compound; symmetry; theory; result
InSCl; Pmmn; r2SCAN+rVV10; volume 23.8 A^3/atom
Mg2CdIn; P4/mmm; DFT (r2SCAN); "ρ 5.24 g/cc; signed distance to the hull of all other phases (positive above) 8 meV/atom; cohesive energy of the solid 1.83 eV atom⁻¹; DOS at the Fermi level 0.34 per eV per atom"
KAg; Fm-3m; hybrid DFT (HSE06); volume 44.6 A^3/atom
Cd(IO3)2; P21/c; r2SCAN+D4; enthalpy of formation -0.62 eV atom⁻¹
CuK₃I₄; I4̄3m; hybrid DFT (HSE06); calculated min. direct gap 3.99 eV
Heusler SnCuRh₂; Fm3̄m; PBEsol with the coupling to phonons; electronic specific heat coefficient γ 4.34 mJ/(mol K²)
BiBa₂Li₃Te₃; Pmm2; r2SCAN+rVV10, from the Fermi surface; mean plasma energy ħω_p 3.86 eV
Al₃Mo₂Zr₃B; P6₃/mcm; DFT (r2SCAN); volume 16.7 A^3/atom
potassium aluminum tetrafluoride; Ima2; hybrid DFT (HSE06); calculated band gap 9.37 eV
UFeB2; Pnma; DFT (r2SCAN); "ρ 11.73 g/cc; signed distance to the hull of all other phases (positive above) 151 meV/atom; cohesive energy of the solid 5.92 eV atom⁻¹; DOS at the Fermi level 0.79 per eV per atom"
Pb₃Te₂I₂; C2/m; DFT (r2SCAN); ε_∞ 10.80
zirconium dioxide; Pbcm; DFT (r2SCAN); magnetization M 0.00 μ_B/atom
BeScBr; P-3m1; r2SCAN+rVV10; calculated band gap 0.00 eV
Sn₃Sb₂; R3̄m; rev-vdW-DF2; magnetization M 0.00 μ_B/atom
ThPt2Be2; I4/mmm; anisotropic Eliashberg theory in PBEsol; T_c (aniso. Eliashberg) 0.4 K
NiAs-type MnSe; P63/mmc; hybrid DFT (HSE06); magnetization M 0.00 μ_B/atom